Calculated properties

According to evGW0 from PBE, Ba₂GaO₆Ta (Fm-3m, cubic) has an evGW0 direct band gap of 6.08 eV. At the evGW0 from r²SCAN level, Li₃O₄RbTi (P-1, triclinic) shows an evGW0 direct band gap of 7.38 eV. At the evGW0 from PBE level, ClNSr₂ (R-3m, rhombohedral) shows an evGW0 direct band gap of 3.50 eV. According to evGW0 from PBE, RuSi4P4 (P1) has an evGW0 direct band gap of 2.39 eV.